Simulation summary

| Compound | Case | Functional | Smallest Cl-W-H angle [degrees] | Largest Cl-W-H angle [degrees] | H-W-H angle [degrees] |
|---|---|---|---|---|---|
| gaseous WH2Cl3⁻ | triplet, anion of: trichlorodihydridotungsten | ωB97X-D3(BJ) | 85 | 168 | 76 |